MgMo2N3 (space group P63/mmc, #194) | r2SCAN | volume 9.8 Å³ per atom
K14Cu30Au15 (space group P4/mmm, #123), wavelength: 633, thickness: 10 | PBEsol | redness a* less yellowness b* 12
zinc-blende GaN (space group F-43m), (110) surface | r2SCAN | ionization energy 5.92 eV; vs expt.: GaN (P63mc): ionisation energy 7.5 eV (p-type; sum of electron affinity and band gap)
Hf8Ti3Ta5Al12 (space group Cmm2, #35) | r2SCAN, at 300 K with vibrations | volume at 300 K with vibrations by r2SCAN 17.79 Å³ per atom
AsP7 (space group P3m1, #156) | HSE06 | calculated least direct gap 2.45 eV | density 2.27 g/cm³
YSbS3 (space group Pnma) | r2SCAN | volume 23.5 Å³ per atom
TlCu2TaTe4 (space group Ama2, #40), temperature: 600, bands: hse06, doping: 21 | r2SCAN's bands fitted to HSE06's (with spin-orbit coupling) | band gap of the bands used, in HSE06 with spin-orbit coupling, negative for an overlap 1.20 eV
Ag3Cr7O12 (space group P63/mcm, #193), carriers: holes | HSE06 (remark: or more, without spin-orbit coupling) | hole mass in HSE06, in the heaviest direction 50 mₑ
Zr(SeO3)2 (zirconium selenite) (space group R-3, #148) | r2SCAN | electronic permittivity by r2SCAN 3.39
SrTiPd2Sb2 (space group I-42d, #122) | r2SCAN | magnetic moment 0.00 μB per atom
ordered Cu3Ta0.5Nb0.5Te4 (space group F-43m, #216), temperature: 900, bands: hse06, carriers: electrons, doping: 19 | r2SCAN's bands fitted to HSE06's (with spin-orbit coupling) | band gap of the bands used, in HSE06 with spin-orbit coupling 1.55 eV
BiNbO2(SeO3)2 (space group Aem2, #39) | HSE06, on the structure from r2SCAN+rVV10 | electronic permittivity in HSE06 4.41